First-principles data

NaAlSiSe4 in #82 was studied in DFT (PBEsol), where its hole effective mass (harmonic mean over directions) equals 1.113 m0, its GH equals 11.83 GPa, its Young's modulus (Voigt–Reuss–Hill average) equals 30.26 GPa, its stiffness matrix element C11 equals 47.53 GPa and its stiffness matrix element C12 equals 10.67 GPa.
Mn4CoPd in #123 was studied in MACE-MPA-0 (machine-learned potential), where its stiffness matrix element C11 equals 113.3 GPa, its stiffness matrix element C12 equals 114.8 GPa, its stiffness matrix element C13 equals 101.6 GPa, its stiffness matrix element C33 equals 115.6 GPa and its stiffness matrix element C44 equals 95.27 GPa.
In4AlPAs4 in #160 (uniaxial strain ∥ [11-20]: -3%) was studied in PBEsol0, where its theoretical energy gap equals 1.5 eV.
Within DFT (PBEsol), YAlSbAsO8 in I-4m2 (on the lattice of YScSbAsO8) (remark: without LO-TO splitting) is found to have a highest Γ-point phonon frequency of 864 cm-1.
ZnIr2Te4 in #227 was studied in r2SCAN meta-GGA, where its D_calc equals 8.958 g/cm^3, its mean NN distance equals 2.671 angstrom, its unit-cell parameter a equals 11.25 angstrom and its average distance from the Te site to its 4 nearest neighbors equals 2.676 angstrom.
Within PET-MAD-S 1.6 (machine-learned potential), La2Zn2AsSbO2 in P4mm is found to have a GH of 29.50 GPa, a Young's modulus (Voigt–Reuss–Hill average) of 76.87 GPa, a stiffness matrix element C11 of 138.4 GPa, a stiffness matrix element C12 of 35.44 GPa, a stiffness matrix element C13 of 45.11 GPa and a stiffness matrix element C33 of 75.95 GPa.
Within PET-OMat-S (machine-learned potential), Rh2Sn3Pb in Fmm2 is found to have a K0 of 99 GPa.
body-centered cubic tungsten (uniaxial strain ∥ [111]: -0.5%) was studied in DFT (PBEsol), where its basal-plane ρλ equals 7.850 10⁻¹⁶ Ω m², its ρ × λ parallel to the c axis equals 7.833 10⁻¹⁶ Ω m², its E_strain equals 0.421 meV/atom and its stress along the uniaxial loading direction (positive for tension) equals -1.881 GPa.
TiCu3 in P63/mmc was studied in DFT (PBEsol), where its atomic volume equals 13 Å3/atom.
Mo2CoB2 in #71 was studied in DFT (PBEsol), where its atomic volume equals 10 Å3/atom.
ZrTa5C6 in #164 was studied in WC, where its electronic density of states near the Fermi level (within about 0.4 eV) equals 0.302 states/eV per atom.
CoB in P63/mmc (on the lattice of IrB) was studied in DFT-LDA, where its electronic density of states near the Fermi level (within about 0.2 eV) equals 0.322 states/eV per atom, its Fermi velocity averaged over the Fermi surface equals 3.618 10⁵ m/s and its max. atomic spin moment ms equals 0.000 μB.
Within vdW-DF-C09, L12 Pt3Sn in Pm-3m (+1% biaxial strain in the (111) plane, other dimensions held) (remark: without LO-TO splitting) is found to have a highest Γ-point phonon frequency of 175 cm-1.
Na4BrCl3 in #38 was studied in r2SCAN meta-GGA, where its atomic volume equals 32 Å3/atom.
Within DFT (PBEsol), SnC5Si2 in #82 is found to have a formation enthalpy of 0.5 eV per atom.
Within HSE06+D3(BJ), nickel diselenide (NiSe2) in #164 (ε_biax = +2.4% in the (0001) plane, all other strains zero) (remark: without LO-TO splitting) is found to have a highest Γ-point phonon frequency of 287 cm-1.
Within DFT (PBEsol), Zr2In2N in R-3m is found to have a stiffness matrix element C33 of 231.7 GPa, a stiffness matrix element C44 of 39.47 GPa, an isotropically averaged Drude plasma energy of 4.078 eV, an ab-plane unscreened plasma frequency of 4.454 eV, an unscreened plasma frequency along c of 3.197 eV and a (ρλ)_avg over directions of 16.79 10⁻¹⁶ Ω m².
Within r2SCAN meta-GGA, Mg3PCl3 in #221 is found to have a theoretical minimum direct energy gap of 2.962 eV.
rhombohedral aluminium carbide in #166 was studied in MACE-MPA-0 (machine-learned potential), where its frequency of the lowest Γ-point optical mode (negative values denote imaginary frequencies) equals 166.2 cm-1.
Al3B2Sb5 in #160 was studied in PET-MAD-S 1.6 (machine-learned potential), where its atomic volume equals 25 Å3/atom.
Within rVV10, ReSSe in #156 is found to have a stiffness matrix element C33 of 61.89 GPa, a stiffness matrix element C44 of 13.55 GPa and a Poisson's ratio from the Hill-averaged bulk and shear moduli of 0.316.
Within evGW0@PBEsol, lithium orthoniobate (Li3NbO4) in #139 (P = 6 GPa) is found to have a theoretical energy gap of 3.2 eV.
Mg4CdZnO6 in #164 (uniaxial strain ∥ [0001]: -2.4%) was studied in PET-OMat-S (machine-learned potential), where its atomic volume equals 10 Å3/atom.
Within r2SCAN+SOC, Mg4RhPd in #123 is found to have an electronic density of states near the Fermi level (within about 0.2 eV) of 0.334 states/eV per atom.